At the LAK on r2SCAN geometries level, an O atom (bonded to 1 In, 2 Ga and 1 Zn; 4.00 Å from the defect) at interstitial H (charge -1; as a hydroxyl; nearest metals Zn at 2.3 Å, Ga at 2.3 Å, Ga at 2.5 Å, Ga at 2.6 Å and Zn at 2.9 Å) in amorphous InGaZnO$_4$ (remark: such values missed their lab check; a learned potential made the glass; it may ionize in a larger cell; metals trap two of the electrons, and in HSE06 such forms are almost never as stable as charge +1) shows a ¹⁷O C_Q of -3.69 MHz.